{"compound": "ordered Hf0.25Ti0.75As0.5P0.5", "space_group": "P3m1", "method": "r2SCAN meta-GGA", "a [Å]": 3.599, "length of lattice vector c [Å]": 12.03}
{"compound": "ilmenite-type zinc metastannate", "space_group": "R-3", "system": "Zn-site Co (CoZn), 7.14% Co", "method": "HSE06 hybrid DFT", "a [Å]": 5.293, "length of lattice vector c [Å]": 14.12, "⟨d⟩ from the doped site to its 6 NNs [Å]": 2.158, "ΔV_atom/V_atom [%]": -0.021}
{"compound": "PdSi3P4", "space_group": "I-42m", "system": "Si-site Bi (BiSi) (site 2 of 2), 1 in 12", "method": "r2SCAN meta-GGA", "a [Å]": 5.337, "length of lattice vector c [Å]": 10.58, "⟨d⟩ from the doped site to its 4 NNs [Å]": 2.661, "ΔV_atom/V_atom [%]": 3.455}
{"compound": "Ir6Hf5Mg", "space_group": "C2/m", "system": "Ir-site Ru (RuIr) (next to 6 Hf, 4 Ir and 2 Mg), 1 in 12", "method": "r2SCAN meta-GGA", "a [Å]": 8.298, "b-axis lattice constant [Å]": 13.16, "length of lattice vector c [Å]": 4.394, "⟨d⟩ from the doped site to its 12 NNs [Å]": 2.905, "ΔV_atom/V_atom [%]": -0.103}
{"compound": "Ru3Ta3GeSi2", "space_group": "P-62m", "method": "r2SCAN meta-GGA", "a [Å]": 6.328, "length of lattice vector c [Å]": 3.856, "mass density [g/cc]": 12.11, "average nearest-neighbor distance ⟨dNN⟩ [Å]": 2.511, "average bond length from Ta to its 15 closest atoms [Å]": 2.953}
{"compound": "Al3Ni2Rh", "space_group": "P4/mmm", "system": "Ni-site Li (LiNi), 1 in 8", "method": "r2SCAN meta-GGA", "a [Å]": 2.913, "length of lattice vector c [Å]": 8.753, "⟨d⟩ from the doped site to its 8 NNs [Å]": 2.533, "ΔV_atom/V_atom [%]": 0.924}
{"compound": "W5V5Ti2", "space_group": "P3m1", "system": "vanadium-site Mn (Mn_{V}) (next to 2 Ti, 3 V and 9 W), 1 in 15", "method": "r2SCAN meta-GGA", "a [Å]": 4.363, "length of lattice vector c [Å]": 10.74, "⟨d⟩ from the doped site to its 14 NNs [Å]": 2.837, "ΔV_atom/V_atom [%]": -0.599}
{"compound": "Al4Ga2AsSb5", "space_group": "P3m1", "system": "Al-site Pb (PbAl) (site 2 of 4), 1 in 16", "method": "r2SCAN meta-GGA", "a [Å]": 4.324, "length of lattice vector c [Å]": 21.18, "⟨d⟩ from the doped site to its 4 NNs [Å]": 2.906, "ΔV_atom/V_atom [%]": 1.585}
{"compound": "SnCdEu", "space_group": "P63mc", "system": "Sn-site Ga (GaSn), 1 in 12", "method": "DFT (PBEsol)", "a [Å]": 4.865, "length of lattice vector c [Å]": 7.606, "⟨d⟩ from the doped site to its 10 NNs [Å]": 3.155, "ΔV_atom/V_atom [%]": -0.659}
{"compound": "LiNbO2 (lithium niobite)", "space_group": "R3m", "system": "Nb-site Mo (MoNb), 1 in 13", "method": "r2SCAN meta-GGA", "a [Å]": 2.888, "length of lattice vector c [Å]": 15.93, "⟨d⟩ from the doped site to its 6 NNs [Å]": 2.131, "ΔV_atom/V_atom [%]": -0.368}
{"compound": "RhScSi3", "space_group": "Cmmm", "method": "r2SCAN meta-GGA", "a [Å]": 3.928, "b-axis lattice constant [Å]": 21.52, "length of lattice vector c [Å]": 3.908}
{"compound": "ordered Sn0.0625Si0.4375Ge0.5", "space_group": "P-4m2", "system": "Si-site Al (AlSi) (site 3 of 4), 1 in 14", "method": "r2SCAN meta-GGA", "a [Å]": 3.964, "length of lattice vector c [Å]": 22.69, "⟨d⟩ from the doped site to its 4 NNs [Å]": 2.455, "ΔV_atom/V_atom [%]": 0.666}
{"compound": "Rh7Ir", "space_group": "Fm-3m", "method": "r2SCAN meta-GGA", "a [Å]": 7.610}
{"compound": "Rh7Yb4Sb6", "space_group": "Im-3m", "system": "Rh-site Au (AuRh) (6-fold site), 1 in 14", "method": "r2SCAN meta-GGA", "a [Å]": 8.777, "⟨d⟩ from the doped site to its 6 NNs [Å]": 2.874, "ΔV_atom/V_atom [%]": 2.021}
{"compound": "LaAs5", "space_group": "P21/m", "method": "r2SCAN meta-GGA", "a [Å]": 4.907, "b-axis lattice constant [Å]": 10.42, "length of lattice vector c [Å]": 6.022}
{"compound": "MoTiS3Se", "space_group": "R3m", "method": "rev-vdW-DF2", "a [Å]": 3.281, "length of lattice vector c [Å]": 36.42}
{"compound": "SnOsNbLi", "space_group": "F-43m", "method": "r2SCAN meta-GGA", "a [Å]": 6.330}
{"compound": "ordered W0.625Mo0.375", "space_group": "Pmm2", "method": "r2SCAN meta-GGA", "a [Å]": 3.157, "b-axis lattice constant [Å]": 4.475, "length of lattice vector c [Å]": 8.947}
{"compound": "tetragonal copper cadmium germanium selenide", "system": "Cu-site Ag (AgCu), 1 in 8", "method": "r2SCAN meta-GGA", "a [Å]": 5.803, "length of lattice vector c [Å]": 11.16, "⟨d⟩ from the doped site to its 4 NNs [Å]": 2.600, "ΔV_atom/V_atom [%]": 1.689}
{"compound": "Hf4ZrRh", "space_group": "P4/mmm", "system": "Y substituting for Hf (12-fold site), 6.25% Y", "method": "r2SCAN meta-GGA", "a [Å]": 3.236, "length of lattice vector c [Å]": 11.98, "⟨d⟩ from the doped site to its 12 NNs [Å]": 3.233, "ΔV_atom/V_atom [%]": 1.501}
{"compound": "MoSc3N4", "space_group": "P2/c", "system": "N-site S (SN) (next to 1 Mo and 5 Sc), 1 in 16", "method": "r2SCAN meta-GGA", "a [Å]": 5.527, "b-axis lattice constant [Å]": 6.346, "length of lattice vector c [Å]": 5.450, "⟨d⟩ from the doped site to its 6 NNs [Å]": 2.416, "ΔV_atom/V_atom [%]": 4.129}
{"compound": "Sc2Se", "space_group": "P63/mmc", "system": "Zr substituting for Sc, 1 in 16", "method": "r2SCAN meta-GGA", "a [Å]": 3.582, "length of lattice vector c [Å]": 12.29, "⟨d⟩ from the doped site to its 3 NNs [Å]": 2.782, "ΔV_atom/V_atom [%]": -0.511}
{"compound": "W2Rh9Zn", "space_group": "P4/mmm", "system": "Pd substituting for Rh (site 4 of 4), 11.1% Pd", "method": "r2SCAN meta-GGA", "a [Å]": 3.825, "length of lattice vector c [Å]": 11.52, "⟨d⟩ from the doped site to its 12 NNs [Å]": 2.715, "ΔV_atom/V_atom [%]": 0.517}
{"compound": "ordered Mg0.5Zn0.5TlF3", "space_group": "P4/mmm", "system": "Tl-site In (InTl), 12.5% In", "method": "HSE06 hybrid DFT", "a [Å]": 5.847, "length of lattice vector c [Å]": 4.133, "⟨d⟩ from the doped site to its 12 NNs [Å]": 2.919, "ΔV_atom/V_atom [%]": -0.068}